Computed values

At the HSE06 hybrid DFT level, a slab model of the (10-11) surface of Ta5Nb2Ni6 intermetallic (about 8 Å thick (on the ordered crystal's own axes), with Ti for the outermost Nb) (remark: doubtful) shows a work function of 4.2 eV.
According to HSE06 hybrid DFT, a (010)-oriented surface of Ti2Ta2Zn intermetallic (space group #69) (8.7 Å film) has a work function of 4.5 eV.
At the DFT-LDA level, the (11-20) surface of SrYPt2P2 (space group P-3m1) (4.1 Å film) shows a work function of 3.7 eV.
At the r2SCAN+SOC level, a (100)-oriented surface of AuSnBi2 intermetallic (space group #59) (3.9 Å film) (remark: doubtful) shows a work function of 4.2 eV.
At the r2SCAN meta-GGA level, a (100)-oriented surface of IrBiSb (iridium bismuth antimonide) (space group #14) (6.1 Å film) shows a work function of 4.4 eV.
According to HSE06 hybrid DFT, a (110)-oriented surface of Y5Te (yttrium telluride) (space group #123) (5.4 Å film) has a work function of 3.1 eV.
According to HSE06 hybrid DFT, the (100) surface of ZrFeNiSi2 (space group I-4m2) (7.4 Å film) has a work function of 4.3 eV.
At the DFT-LDA level, a (001)-oriented surface of HfPtPd2 intermetallic (space group #63) (9.2 Å film) shows a work function of 5.1 eV.
According to DFT (PBEsol), a (010)-oriented surface of MnRhP (manganese rhodium phosphide) (space group #62) (5.4 Å film) has a work function of 4.6 eV.
At the HSE06 hybrid DFT level, a (10-11)-oriented surface of PdAu2Zn2 intermetallic (space group #166) (10.8 Å film) shows a work function of 4.1 eV.
At the r2SCAN meta-GGA level, the (010) surface of Ti2Ni2GeSi (space group Pmc21) (14.0 Å film) shows a work function of 3.9 eV.
At the DFT-LDA level, a slab model of the (11-20) surface of Y2AsSb (about 8 Å thick (on the ordered crystal's own axes), with Lu for the outermost Y) shows a work function of 4.2 eV.